formula, symmetry, system, functional, remark, enthalpy of formation [eV atom⁻¹], experiment
Ga7N3Sb2As2, "P1, triclinic", -, rMS-RPBEl, doubtful: it includes the strain energy of another functional's geometry, 0.0, -
TiNb2As, "I-4, tetragonal", -, optPBE-vdW, doubtful: it includes the strain energy of another functional's geometry, -0.5, -
CaCdNb4O12, "C2/m, monoclinic", -, MACE-MPA-0 (machine-learned potential), -, -2.7, -
MgNiO3, "R-3, rhombohedral", -, DFT (PBEsol), -, -1.6, -
V4CrMn, "P4/mmm, tetragonal", -, r2SCAN meta-GGA, -, -0.1, -
Rh2Pt, P-3m1, -, DFT (PBEsol), -, 0.0, -
Ca4Zn4AsP3H4, "Cm, monoclinic", -, r2SCAN meta-GGA, -, -0.8, -
Ta5WTiC7, "R3m, rhombohedral", -, r2SCAN+D3(BJ)-ATM, -, -0.7, -
ordered Ba1.5Sr0.5NiH4, "Amm2, orthorhombic", -, DFT-LDA, doubtful: it includes the strain energy of another functional's geometry, -0.5, -
Hg2GePbP4, I-4, -, MS1, -, 0.1, -
ordered AgAl0.25Ga0.75Te2, "P1, triclinic", -, HSE06 hybrid DFT, -, -0.4, -
PtSnTe, Pca21, -, optB88-vdW, doubtful: it includes the strain energy of another functional's geometry, -0.4, -
Mg5Au3, "I4/mcm, tetragonal", -, r2SCAN meta-GGA, -, -0.5, -
Pb5SnSe4S2, "P2/m, monoclinic", -, r2SCAN-L, doubtful: it includes the strain energy of another functional's geometry, -0.6, -
Sb2SeTe2, "C2/m, monoclinic", -, r2SCAN+D3(BJ), -, -0.2, -
Sc3Ir2Co, "P-3m1, trigonal", -, HSE06 hybrid DFT, doubtful: it includes the strain energy of another functional's geometry, -1.0, -
GeBi2S4, "R-3m, rhombohedral", "sheet, 1-layer slab", rVV10, -, -0.4, -
NbMoWSSe5, "Cm, monoclinic", -, SCAN+rVV10, doubtful: it includes the strain energy of another functional's geometry, -0.8, -
Ir2CoAl4, "R-3m, rhombohedral", -, r2SCAN+rVV10, -, -0.8, -
Ba2PdSn6, "P-3m1, trigonal", -, r2SCAN+SOC, -, -0.6, -
Mg4Zr4PdAu3In4, P-43m, -, PET-OMat-S (machine-learned potential), -, -0.4, -
MgBeHg6S8, "F-43m, cubic", -, HSE06 hybrid DFT, doubtful: two programs disagree under PBEsol, -0.5, -
Al2S3, I41md, -, vdW-DF-cx, doubtful: it includes the strain energy of another functional's geometry, -1.2, "Al2S3 (P61): formation enthalpy = -172.9 kcal/mol (298 K, combustion microbomb calorimetry)"
AgBi2Se3Cl, "P21/m, monoclinic", -, DFT-LDA, doubtful: it includes the strain energy of another functional's geometry, -0.5, -
Nb3Hf3GeSi2, P-62m, -, DFT (PBEsol), -, -0.5, -
Sn2SiTe2SeS, "Cm, monoclinic", -, DFT (PBEsol), -, -0.2, -
ZrSnTe4, "Imma, orthorhombic", -, r2SCAN+SOC, doubtful: it includes the strain energy of another functional's geometry, -0.6, -
HfNb2Ge, "Cmcm, orthorhombic", -, OFR2, doubtful: it includes the strain energy of another functional's geometry, -0.5, -
Ge3As2P, "C2/m, monoclinic", -, vdW-DF2, doubtful: it includes the strain energy of another functional's geometry, 0.1, -
Mg3V2O8, "R-3m, rhombohedral", -, WC, doubtful: it includes the strain energy of another functional's geometry, -2.5, -
LiFeHf2O6, "R3, rhombohedral", -, r2SCAN meta-GGA, doubtful: two programs disagree under PBEsol, -2.9, -
HfSTe, "P3m1, trigonal", "sheet, 1-layer slab", HSE06+D3(BJ), doubtful: it includes the strain energy of another functional's geometry, -1.2, -